Computed values

Within HSE06, As₃K₇ (P6̄m2) is found to have a ΔEf of -0.33 eV per atom.

Within r²SCAN, Ag₂AuCsTe₂ (C2/m) is found to have a ΔEf of -0.47 eV per atom.

Within r²SCAN, AgF₄Li (C2/m) (without spin polarization) is found to have a ΔEf of -1.88 eV per atom.

Within r²SCAN, MgAgAs (F-43m) is found to have a ΔEf of -0.39 eV per atom.

Within r²SCAN, uranium monosilicide (USi) (Pnma) (without spin polarization) is found to have a ΔEf of -0.35 eV per atom. Measurements on USi (orthorhombic, Pnma) find a formation enthalpy of -80.3 kJ/mol.

LuMnNi₃Rh (R3m) was studied in r²SCAN, where its ΔEf equals -0.40 eV per atom.

Within r²SCAN+rVV10, B₂Cl₉Li₃ (P1̄) is found to have a ΔEf of -1.55 eV per atom.

Within r²SCAN, Be5Al (F-43m) is found to have a ΔEf of 0.09 eV per atom.